Calculated properties

amorphous InGaZnO4, Ga atom (bonded to 4 O; 3.75 Å from the defect) at an O vacancy holding one H (charge -1; as H on metal; the missing O was bonded to 3 In and 1 Ga; nearest metals Ga at 2.0 Å, Ga at 2.2 Å, In at 2.3 Å, In at 2.3 Å and In at 2.9 Å) / r2SCAN (remark: such values missed their lab check; a learned potential made the glass; metals trap two of the electrons, and in HSE06 such forms are almost never as stable as charge +1; includes a lasting rearrangement of the glass) / quadrupole coupling C_Q of ⁷¹Ga: 15.0 MHz / field-gradient asymmetry η: 0.53